First-principles data

sodium peroxide [Immm], -3.6% biaxial strain parallel to (010)
functional: HSE06@PBE
theoretical Eg: 3.79 eV

W2TiVO8 [Pmmm], +3.6% shear strain between [010] and [001]
functional: r2SCAN
remark: doubtful
theoretical Eg: 0.00 eV

CoSb6Te2 [P-62m]
functional: r2SCAN
theoretical Eg: 0.00 eV

Li2IrOsO6 [R-3]
functional: RPBE
theoretical Eg: 0.00 eV